Calculated properties

At the rVV10 level, HfSeTe [P3m1, no. 156] (3 GPa) shows a lowest Γ-point phonon frequency excluding acoustic modes (imaginary reported as negative) of 90.09 cm-1.
According to rVV10, Ti₂S₃Te [P3m1, no. 156] has a single-crystal elastic constant C33 of 47.26 GPa, a single-crystal elastic constant C44 of 11.12 GPa and a Poisson's ratio νH in the Hill approximation of 0.256.
At the HSE level, Nb₂TaSi₂C₅ [P3m1, no. 156] shows a near-Fermi-level density of states (DOS, window half-width ≈ 0.2 eV) of 0.194 states/eV per atom.
According to PET-OMAD-S+D3(BJ) (machine-learned potential), CaBa₃Se₄ [P4/mmm, no. 123] has a V/N of 31.8 Å^3/atom.